First-principles data

Within scalar-relativistic r2SCAN, a single gas-phase pair of neutral In and Re atoms (lowest state identified, atoms colliding head-on, vs. initial relative kinetic energy) (remark: not checked against measurements; lacks spin-orbit coupling, which matters here) is found to have a distance of closest approach (at 1 eV) of 2.089 Å, a distance of closest approach (at 3 eV) of 1.972 Å, a distance of closest approach (at 10 eV) of 1.771 Å, a distance of closest approach (at 30 eV) of 1.531 Å and a distance of closest approach (at 100 eV) of 1.239 Å.
Within r2SCAN on r2SCAN+rVV10 geometries, reacted atomic S (turned into HOS (with OH from the slab, on Al)) on amorphous Al2O3 with 7.2 OH per nm² (coverage 0.90 per nm²) (remark: one small patch, and a learned potential made the glass; the surface is metastable, as it has a lower form; other products may be lower) is found to have a shift of the vacuum level by the adsorbate (relative to the adsorbate-free surface) of 0.16 eV.
Within rev-vdW-DF2, the reaction Ni(iPr-dad)2* → Ni(CH3CH(CH3)NCHCHNC(CH3)CH3)(iPr-dad)* + H* on Ni/Si-terminated NiSi(111) precovered with 13.0 Si per nm² (1.54 nm² cell, iPr-dad: 1,4-diisopropyl-1,4-diazabutadiene) (remark: this method puts whole depositions too far uphill; the surface itself rearranges; the search may have missed a lower arrangement of the layer) is found to have a reaction energy (each species adsorbed separately) of -1.81 eV.
Cu$_7$Cd$_4$As (Pnnm) (r2SCAN-relaxed structure, c < a < b) was studied in DFT-r2SCAN, where its ballistic conductance per area (across the (001) plane) equals 0.433 ×10¹⁵ S/m², its ballistic conductance per area (across the (100) plane) equals 0.408 ×10¹⁵ S/m², its ballistic conductance per area (across the (010) plane) equals 0.450 ×10¹⁵ S/m², its ballistic conductance per area (across the (110) plane) equals 0.427 ×10¹⁵ S/m², its ballistic conductance per area (across the (101) plane) equals 0.418 ×10¹⁵ S/m² and its ballistic conductance per area (across the (011) plane) equals 0.445 ×10¹⁵ S/m².
Within r2SCAN+rVV10, one H2O molecule in TiO$_2$ in non-crystalline form (one amorphous cell, at its Ti5O5 ring bottleneck, nearest atom 1.6 Å from the center in the gas-free matrix, minimum penetrant–matrix distance H–O 1.48 Å) (remark: not checked against measurements; a learned potential made the glass; bonds of the glass change; for the intact gas, which may also react with the glass; a lower path may be missing) is found to have a barrier to permeation (highest point of the easiest path through the glass, relative to the free gas) of 1.54 eV, a barrier to diffusion (highest point of the easiest path through the glass, relative to the lowest site) of 2.26 eV and a zero-point correction to the barrier to permeation of 0.11 eV.
Within scalar-relativistic MP2, an isolated pair of neutral P and Ni atoms (lowest electronic state found, relative to the separate atoms) (remark: not checked against measurements; less sure, as one determinant describes the pair poorly) is found to have an interaction energy (1.5 Å apart) of 1.511 eV.
diffusion of self-interstitial Al in the plane of the Σ3 (111)/[1-10] symmetric tilt GB in RuAl (CsCl prototype) was studied in RPBE (remark: not checked against measurements; the defect's lowest form includes an antisite, and might come apart), where its segregation energy from the same defect in bulk RuAl (negative if bound) equals -3.78 eV.
defect complex of an oxygen vacancy and an added nitrogen atom near the a-Al$_2$O$_3$/a-InGaZnO$_4$ heterointerface (2.4 Å from interface 1 on the amorphous InGaZnO$_4$ side) was studied in HISS (remark: one site in one model; a nearby site is lower; a lower state of another sort isn't counted; a lower structure may be missing; includes a wider rearrangement of the stack; not checked against measurements), where its binding energy (positive if bound) relative to a free N atom (charge +2 before and after) equals 2.71 eV.
Within r2SCAN-D4//ωB97X-D3(BJ), Cl-atom loss on electron ionization of gaseous IrF$_2$Cl$_2$ (products: IrF$_2$Cl⁺ + Cl + 2 e⁻) (remark: not checked against measurements; a ground state's spin is unsure) is found to have a thermochemical threshold energy at 0 K of 13.09 eV.
A C atom (in C2H2F3O2; bonded to 3 F and C) of reacted CF3COOH (turned into C2H2F3O2 (with H from the slab, on Si)) on (100)-oriented Si$_{0.5}$Ge$_{0.5}$ in the 2×1 dimer reconstruction with one chemisorbed H at every dimer atom (surface coverage 0.82 nm⁻²) was studied in r2SCAN on r2SCAN+rVV10 geometries (remark: one random arrangement of the alloy; other products may be lower), where its Bader charge of C (ground state) equals 1.87 e, its Bader charge of C (with the core hole, counting its charge) equals 0.92 e and its adsorbate's gain of Bader electrons with the core hole (which overstates the charge transfer) equals 0.12.
The reaction O-H* + Ru(tmm)(CO)3 → O-Ru(CO)3(tmm·H)* (Ru(tmm)(CO)3 = tricarbonyl(trimethylenemethane)ruthenium) at a full inhibitor layer of octylphosphonic acid (bound by OctPO3H2 + OH* → PC8H18O3* + H2O; 0.7 per nm²) on methylated amorphous SiO2 (a model of SiOCH), with 2.8 Si-CH3 and 1.4 OH per nm² (1.45 nm² cell, gas at 10 Pa) was studied in transition-state theory on rev-vdW-DF2//r2SCAN+rVV10 (remark: not checked against measurements; one patch of a glass that a learned potential made; the product can fall back, so it assumes a further step that takes 1 s; the slab may have a lower form; with estimated vibrations), where its log10 of the net rate per site in s⁻¹, ignoring competing reactions (150 °C) equals -27.2, its log10 of the net rate per site in s⁻¹, ignoring competing reactions (250 °C) equals -24.7 and its log10 of the net rate per site in s⁻¹, ignoring competing reactions (350 °C) equals -22.9.
Within PBE0-D3(BJ)//ωB97X-D3(BJ), the gas-phase electron-impact dissociative ionization AlCl2(NC4H8) + e⁻ → NC4H8⁺ (rearranged) + AlCl2 + 2e⁻ (ligand: pyrrolidino) (remark: not checked against measurements) is found to have a thermochemical threshold energy at 0 K of 9.02 eV.
Co on Ga's site in zinc-blende GaP (F-43m) was studied in DFT-HSE06 (remark: may be too deep; less sure for a partly filled d or f shell; a charge may not be stable; this method missed its lab check), where its transition level above valence band (-1/-2) equals 2.22 eV and its transition level below conduction band (-1/-2) equals 0.04 eV. Measurements on GaP (F-43m) find a defect level above the valence band of 2.02 eV (for Co, double acceptor (2-/-), substitutional on cation site) and a defect level below the conduction band of 0.33 eV (for Co, second acceptor, substitutional).
Within r2SCAN on PBEsol geometries, randomly located hydrogen interstitial defects (H_i) in titanium disilicide (TiSi$_2$) (Fddd) (6.2 defects per 100 lattice sites) is found to have a rough share of the projected density of states at the Fermi level (on Ti) of 83 %, a rough share of the projected density of states at the Fermi level (on Si) of 17 % and a rough share of the projected density of states at the Fermi level (on H) of 0.0 %.
Within DFT-PBEsol, a single Ru adatom on Ru(0001) with Sb in a quarter of its top layer (remark: functionals disagree on its spin; the added element's arrangement is assumed) is found to have a distance to the nearest Ru atom (at the easiest hop's saddle) of 2.23 Å, a height above the clean surface's outermost atom (at the easiest hop's saddle) of 1.48 Å, a Bader charge (at the easiest hop's saddle) of -0.13 e and a magnitude of its Hirshfeld spin moment (at the easiest hop's saddle) of 0.00 μB.
the step H$_2$* + Cl* → HCl* + H* on Mo(110) with a preadsorbed Cl coverage of 8.9 nm⁻² (1.12 nm² of surface per periodic cell) was studied in rev-vdW-DF2 (remark: this method missed its lab check on clean surfaces' barriers; the barrier may be too high, as the path starts above the reactants' lowest state; the layer rearranges into a higher form than its reference, and a lower one may exist), where its activation barrier from the separately adsorbed reactants equals 0.96 eV.